- tetragonal SrTiO3 [I4/mcm], Mn on Ti's site, net spin 3 μB at charge 0 and 4 μB at charge -1: HSE06 hybrid DFT (remark: depends on the cell's size; may include a distortion of the host itself; such energies were too low in their lab check) vertical photoionization energy (electron release from charge -1) 2.54 eV, vertical emission energy if radiative (hole capture at charge -1) 0.81 eV
- hexagonal lanthanum oxide [P-3m1], Co<sub>La</sub> center, net spin 5 μB at charge +1 and 4 μB at charge 0: HISS (remark: the host also self-traps holes; such values missed their lab check) vertical photoionization energy (hole release from charge +1) 2.24 eV
- baddeleyite-type hafnium oxide, V<sub>O</sub>-V<sub>O</sub> pair, on the O site with 4 Hf neighbours at a mean 2.20 Å and the O site with 4 Hf neighbours at a mean 2.20 Å, net spin 1 μB at charge -1 and 0 μB at charge -2: HSE06 hybrid DFT (remark: the spin is unsure; such energies were too low in their lab check) vertical photoionization energy (electron release from charge -2) 1.04 eV
- rutile TiO2 [P42/mnm], Co on Ti's site, net spin 1 μB at charge 0 and 2 μB at charge -1, in a metastable form at charge -1: HSE06 hybrid DFT (remark: the same atoms are lower as another defect; a lower electronic state was found; depends on the cell's size; the host also self-traps holes; such energies were too low in their lab check) vertical photoionization energy (hole release from charge 0) 1.87 eV
- zinc-blende cadmium telluride, F<sub>Te</sub> center, net spin 1 μB at charge 0 and 0 μB at charge -1: r2SCAN meta-GGA (remark: one charge is never the lowest (negative U); it has rearranged away from the named sites; such energies were too low in their lab check) vertical photoionization energy (electron release from charge -1) 0.94 eV, vertical emission energy if radiative (hole capture at charge -1) 0.24 eV
- alpha-alumina [R-3c], Al<sub>i</sub> center, net spin 0 μB at charge -1 and 1 μB at charge -2, in a metastable form at charge -1: DD-r2SCAN (remark: a lower electronic state was found; such values missed their lab check) vertical photoionization energy (electron release from charge -2) 3.71 eV, vertical emission energy if radiative (hole capture at charge -2) 6.44 eV
- β-Si3N4 [P63/m], Ge on Si's site next to interstitial H, net spin 1 μB at charge -2 and 0 μB at charge -3, in a metastable form at charge -3: HISS (remark: it has rearranged away from the named sites; one charge is never the lowest (negative U); the pair isn't bound at some charges; such values missed their lab check) vertical photoionization energy (electron release from charge -3) 1.38 eV, vertical emission energy if radiative (hole capture at charge -3) 5.25 eV
- ordered Hf<sub>0.5</sub>Zr<sub>0.5</sub>O<sub>2</sub> [Pc], Ta<sub>Hf</sub> center, net spin 1 μB at charge 0 and 2 μB at charge -1: r2SCAN meta-GGA (remark: such energies were too low in their lab check) vertical photoionization energy (electron release from charge -1) 0.96 eV
- 2H-aluminum nitride, C<sub>Al</sub> center, net spin 0 μB at charge -1 and 1 μB at charge -2, in a metastable form at charge -1: HSE06 hybrid DFT (remark: it has rearranged away from the named sites; one charge is never the lowest (negative U); such energies were too low in their lab check) vertical photoionization energy (electron release from charge -2) 2.12 eV, vertical emission energy if radiative (hole capture at charge -2) 3.47 eV
- cubic Cu<sub>2</sub>O (cuprous oxide) [Pn-3m], Cl<sub>O</sub> center, net spin 0 μB at charge +1 and 1 μB at charge 0: HSE06 hybrid DFT (remark: it has rearranged away from the named sites; one charge is never the lowest (negative U); such energies were too low in their lab check) vertical photoionization energy (electron release from charge 0) 1.62 eV, vertical emission energy if radiative (hole capture at charge 0) 0.42 eV
- monoclinic zirconia [P2<sub>1</sub>/c], Mg<sub>Zr</sub> center, net spin 2 μB at charge +2 and 1 μB at charge +1: DD-r2SCAN (remark: the same atoms are lower as another defect; the host also self-traps holes; such values missed their lab check) vertical photoionization energy (hole release from charge +2) 1.99 eV
- cubic yttrium oxide [Ia-3], Ni<sub>Y</sub> center, on the Y site with 6 O neighbours at a mean 2.28 Å, net spin 1 μB at charge 0 and 2 μB at charge -1: HSE06 hybrid DFT (remark: the host also self-traps holes; such energies were too low in their lab check) vertical photoionization energy (hole release from charge 0) 2.79 eV
- bixbyite indium oxide [Ia-3], V<sub>In</sub>-N<sub>O</sub> pair, on the In site with 6 O neighbours at a mean 2.19 Å, net spin 0 μB at charge +2 and 1 μB at charge +1: r2SCAN meta-GGA (remark: it has rearranged away from the named sites; one charge is never the lowest (negative U); such energies were too low in their lab check) vertical photoionization energy (electron release from charge +1) 1.43 eV
- zinc-blende aluminum arsenide [F-43m], O<sub>As</sub> center, net spin 1 μB at charge 0 and 0 μB at charge -1: HSE06 hybrid DFT (remark: such energies were too low in their lab check) vertical photoionization energy (electron release from charge -1) 1.55 eV, vertical emission energy if radiative (hole capture at charge -1) 0.54 eV
- InGaZnO4 [P2/m], W on In's site next to Zn on Ga's site, with its cations ordered, on the In site with 6 O neighbours at a mean 2.19 Å, net spin 1 μB at charge +1 and 2 μB at charge 0, in a metastable form at charge +1: HSE06 hybrid DFT (remark: such energies were too low in their lab check) vertical photoionization energy (electron release from charge 0) 1.05 eV, vertical emission energy if radiative (hole capture at charge 0) 1.97 eV
- diamond-cubic germanium, In<sub>Ge</sub>-In<sub>Ge</sub> pair, net spin 1 μB at charge -1 and 0 μB at charge -2: DD-r2SCAN (remark: the pair isn't bound at some charges; such values missed their lab check) vertical photoionization energy (electron release from charge -2) 0.27 eV, vertical emission energy if radiative (hole capture at charge -2) 0.44 eV